Within r²SCAN, Heusler Ni2MnIn(111) (Mn-terminated, with Ni beneath) is found to have a vacuum work function of 3.79 eV. Within r²SCAN, intermetallic TbAuIn(11-21) (space group P-62m) (terminated by 2 Au, with 2 Tb beneath) is found to have a vacuum work function of 3.60 eV. Within r²SCAN, intermetallic Ru2MnSn(111) (space group Fm-3m) (Ru-terminated, with Sn beneath) is found to have a vacuum work function of 4.03 eV. intermetallic Mg3PdGa3(001) (space group C2/m) (MgGa-terminated, with Ga beneath) was studied in r²SCAN, where its vacuum work function equals 4.21 eV.